Calculated properties

crystal & system & theory & result \\
\hline
gaseous Ta(CF3)F4⁺ & doublet, cation of: tetrafluoro(trifluoromethyl)tantalum & ωB97X-D3(BJ) & Hirshfeld charge on the Ta atom 1.21 e; Hirshfeld charge on the trifluoromethyl ligand 0.28 e; least positive Hirshfeld charge on one lone F on the central Ta -0.13 e; most positive Hirshfeld charge on one lone F on the central Ta -0.11 e; Hirshfeld spin population on the Ta atom 0.01; Hirshfeld spin population on the trifluoromethyl ligand 0.99 \\
gaseous TaCl4(acac) & name: (acetylacetonato)tetrachlorotantalum & ωB97X-D3(BJ) & Hirshfeld charge on the Ta atom 0.62 e; least positive Hirshfeld charge on one Cl atom -0.20 e; most positive Hirshfeld charge on one Cl atom -0.15 e; Hirshfeld charge on the acetylacetonato ligand 0.08 e \\
gaseous Ta(SiH3)Cl4⁻ & doublet, anion of: tetrachloro(silyl)tantalum & ωB97X-D3(BJ) & Hirshfeld charge on the Ta atom 0.34 e; Hirshfeld charge on the silyl ligand -0.25 e; least positive Hirshfeld charge on one Cl atom -0.32 e; most positive Hirshfeld charge on one Cl atom -0.23 e; Hirshfeld spin population on the Ta atom 0.78; Hirshfeld spin population on the silyl ligand 0.04 \\
gaseous TaCl3I⁻ & triplet, anion of: trichloroiodotantalum & ωB97X-D3(BJ) & Hirshfeld charge on the Ta atom 0.27 e; Hirshfeld charge on each Cl atom -0.31 e; Hirshfeld charge on the I atom -0.33 e; Hirshfeld spin population on the Ta atom 1.57; Hirshfeld spin population on each Cl atom 0.10; Hirshfeld spin population on the I atom 0.13 \\